Crystal; Space group; System; Theory; Result
Hf0.938Nb0.062O2; P21/c; random alloy; r2SCAN; average magnitude of the local Nb spin moment (atomic spheres) 0.45 Bohr magnetons
Ca₀.₁₂₅Y₀.₈₇₅TiO₃; Pnma, #62; random solid solution; r2SCAN+U; average magnitude of the local Ti spin moment (atomic spheres) 0.60 Bohr magnetons
CaV0.375Sn0.625O3; Pnma; random alloy; r2SCAN+U; average magnitude of the local V spin moment (atomic spheres) 0.78 Bohr magnetons
Sr₃Fe₃Nb₀.₈Sb₀.₂Si₂O₁₄; P321, #150; random solid solution; r2SCAN+U; "average magnitude of the local Fe spin moment (atomic spheres) 3.82 Bohr magnetons; average magnitude of the local O spin moment (atomic spheres) 0.10 Bohr magnetons"
Co₂MnGe₀.₇₅Sn₀.₂₅; Fm3̄m, #225; random solid solution; r2SCAN; "average magnitude of the local Co spin moment (atomic spheres) 1.04 Bohr magnetons; average magnitude of the local Mn spin moment (atomic spheres) 3.21 Bohr magnetons; average magnitude of the local Sn spin moment (atomic spheres) 0.05 Bohr magnetons"
Fe₁.₁₂₅Si₁.₈₇₅N₄; P6₃/m, #176; random solid solution; r2SCAN; "average magnitude of the local Fe spin moment (atomic spheres) 2.72 Bohr magnetons; average magnitude of the local N spin moment (atomic spheres) 0.05 Bohr magnetons"
Al₀.₂₅V₁.₇₅O₃; C2/c, #15; random solid solution; r2SCAN+U; average magnitude of the local V spin moment (atomic spheres) 1.46 Bohr magnetons
GdTi₀.₈₇₅V₀.₁₂₅O₃; Pnma, #62; random solid solution; r2SCAN+U; "average magnitude of the local Gd spin moment (atomic spheres) 6.82 Bohr magnetons; average magnitude of the local Ti spin moment (atomic spheres) 0.62 Bohr magnetons; average magnitude of the local V spin moment (atomic spheres) 1.82 Bohr magnetons"
Lu1.75Gd0.25O3; Ia-3; random alloy; r2SCAN; average magnitude of the local Gd spin moment (atomic spheres) 6.84 Bohr magnetons
La₃Ir₀.₇₅Nb₀.₂₅O₇; Cmcm, #63; random solid solution; r2SCAN; "average magnitude of the local Ir spin moment (atomic spheres) 0.79 Bohr magnetons; average magnitude of the local O spin moment (atomic spheres) 0.06 Bohr magnetons"
Gd₂TiRuO₇; Fd3̄m, #227; random solid solution; r2SCAN; "average magnitude of the local Gd spin moment (atomic spheres) 6.82 Bohr magnetons; average magnitude of the local Ru spin moment (atomic spheres) 1.19 Bohr magnetons"
Ti₀.₁V₀.₉O₂; Pnma, #62; random solid solution; r2SCAN+U; average magnitude of the local V spin moment (atomic spheres) 0.80 Bohr magnetons